First-principles data

methylated amorphous SiO2 with 2.8 Si-CH3/nm² and 1.4 OH/nm² (model of SiOCH), reaction C4H10O3P* + H2O → BuPO3H2 + OH* at a full inhibitor layer of butylphosphonic acid (bound by BuPO3H2 + OH* → PC4H10O3* + H2O; 0.7 per nm²), 1.45 nm² cell, gas at 10 Pa by transition-state theory on HSE06-D3(BJ)//r2SCAN+rVV10 (remark: r2SCAN+rVV10 missed its lab check on layers' densities and losses; one patch of a glass that a learned potential made; the adsorbed product is no minimum; the products lie above the transition state; the saddle covers only an earlier part of the step; the slab may have a lower form) → log10 of the net rate per site in s⁻¹, ignoring competing reactions (150 °C) -2.2, log10 of the net rate per site in s⁻¹, ignoring competing reactions (250 °C) -1.7, log10 of the net rate per site in s⁻¹, ignoring competing reactions (350 °C) -1.3, log10 of the net rate per site in s⁻¹, ignoring competing reactions (450 °C) -1.0
the gas-phase insertion Pt(MeCp)(CH3)3 + SiH2 → Pt(SiH2CH3)(MeCp)(CH3)2 by PBE0-D3(BJ)//ωB97X-D3(BJ) (remark: the same calculation in ωB97M-V missed its lab check on activation energies; a lower saddle may exist) → activation enthalpy at 298 K (from separated reactants, singlet path) -18.0 kJ/mol
bare W(110), surface W atom (bonded to 10 W, and to O and Mo of the adsorbate; level with the adsorbate-free surface's top heavy atom; one of 3 alike) beside the adsorbed product of the step MoO2Cl* → MoO2* + Cl* (earlier: MoO2Cl2 dissociates at its bond to Cl), coverage 0.88 per nm² by r2SCAN on r2SCAN+rVV10 geometries (remark: the product may have lower forms) → Bader charge of W (ground state) 0.30 e, Bader charge of W (with the core hole, counting its charge) -0.29 e, range of the initial-state W 4f7/2 shifts over the like atoms (highest less lowest) 0.30 eV
the reaction Rh(acac)(CO)2* → Rh(acac)(CO)* + CO* on Rh(111) precovered with 10.2 Si per nm², 1.57 nm² cell, acac: acetylacetonate by harmonic transition-state theory on r2SCAN+rVV10//rev-vdW-DF2 (remark: the same calculation in rev-vdW-DF2 missed its lab check on clean surfaces' barriers; the slab's lower magnetic state isn't used; may be too fast, as any rise to the separated fragments isn't counted) → log10 of the forward rate constant in s⁻¹ (200 °C) 4.1, log10 of the forward rate constant in s⁻¹ (300 °C) 5.7, log10 of the forward rate constant in s⁻¹ (400 °C) 6.8, log10 of the reaction probability per collision from the gas (300 °C) 0.0
the aqueous cleavage of the In-O bond of In(OH)2(H2O)-OIn(OH)2(H2O) (a cluster model of In2O3) by water (helped by NH3), 3 further explicit waters, etchant at 1 mol/L, hydrolysis by LC-ωPBE-D3(BJ)/SMD//B3LYP-D4 (remark: this method missed its lab check; includes the metal's uptake of water; the metal may hold too few waters; forms with a further bridge, which can be much lower, were left out) → Gibbs energy of the reactant complex relative to the separated reactants (25 °C) -41.5 kJ/mol, Gibbs energy of the transition state relative to the separated reactants (In-O breaks, 25 °C) -4.4 kJ/mol, Gibbs energy of the product complex relative to the separated reactants (25 °C) -13.7 kJ/mol
HfGa (space group Pbcm), r2SCAN structure, axes c < b < a by PBEsol + Boltzmann transport with a constant mean free path (remark: the same calculation in r2SCAN missed its lab check; so anisotropic that a polycrystal's value can lie far from the mean) → ordinary weak-field Hall coefficient at 295 K (negative if electron-like) (field along a) -5.11 ×10⁻¹⁰ m³/C, ordinary weak-field Hall coefficient at 295 K (negative if electron-like) (field along b) -1.18 ×10⁻¹⁰ m³/C, ordinary weak-field Hall coefficient at 295 K (negative if electron-like) (field along c) -10.1 ×10⁻¹⁰ m³/C, ordinary weak-field Hall coefficient at 295 K (negative if electron-like) (averaged over directions) -5.45 ×10⁻¹⁰ m³/C
single N2 molecule in an interstitial position in amorphous 1:5 In-Ga oxide, mean over sites beside voids, Fermi level at the conduction band minimum, against N2 gas by DD-PBE0 (remark: a learned potential made the glass; not checked against measurements; without dispersion) → formation energy (charge 0) 1.32 eV
Ru(CH3C(O)CHC(CH2)O)(acac) adsorbed on Ru(0001), acac: acetylacetonate by r2SCAN+rVV10//rev-vdW-DF2 (remark: the same calculation in rev-vdW-DF2 missed its lab check) → formation energy (against Ru(s), CH4(g), H2O(g) and H2(g)) 9.08 eV